According to PBEsol ΔSCF on r²SCAN+rVV10 geometries, a surface O atom (bonded to Si, and to Hf of the adsorbate; 0.2 Å above the adsorbate-free surface's top heavy atom) beside the adsorbed product of the step O-Hf(MeCp)2(OMe)* + H → O-Hf(MeCp)2* + MeOH (earlier: Hf(MeCp)2Me(OMe) binds at O-H and loses Me as CH4) on α-cristobalite SiO2(101) with 4.9 single silanols per nm² (coverage 0.61 per nm²) (remark: its lab check passed, but had no case like this; the product may have lower forms) has an O 1s core ionization energy (relative to the vacuum level of the surface with no adsorbate, calibrated using one experimental peak) of 536.49 eV and a binding energy offset of the oxygen 1s photoemission peak from the substrate's own peak of -1.46 eV. At the r²SCAN ΔSCF on r²SCAN+rVV10 geometries level, an O atom (in CHO2; bonded to C, and to Hf of the surface) of reacted HCOOH (split into CHO2 (on Hf) and H (on O)) on HfO₂(1̄11) (monoclinic, hydroxylated, 2.3 terminal OH + 2.3 bridging OH + 2.3 H₂O per nm²) (at a coverage of 0.76/nm²) (remark: its lab check passed, but had no case like this; other products may be lower) shows an O 1s core ionization energy (relative to the vacuum level of the surface with no adsorbate, calibrated using one experimental peak) of 536.94 eV, a binding energy offset of the oxygen 1s photoemission peak from the substrate's own peak of 2.20 eV, an initial-state part of BE(O 1s) − BE(substrate O 1s) of 1.02 eV and an O 1s final-state shift vs. the substrate line of 1.18 eV. At the r²SCAN ΔSCF on r²SCAN+rVV10 geometries level, a surface O atom (bonded to 5 Al; 2.2 Å below the adsorbate-free surface's top heavy atom; one of 3 alike) beside reacted SiH3Cl (split into SiH3 (on O) and Cl (on Al)) on clean α-Al₂O₃(0001) surface (at a coverage of 0.73/nm²) (remark: its lab check passed, but had no case like this; other products may be lower) shows an O 1s core ionization energy (relative to the vacuum level of the surface with no adsorbate, calibrated using one experimental peak) of 535.86 eV, a binding energy offset of the oxygen 1s photoemission peak from the substrate's own peak of 0.52 eV, an initial-state part of BE(O 1s) − BE(substrate O 1s) of 0.55 eV and an O 1s final-state shift vs. the substrate line of -0.03 eV.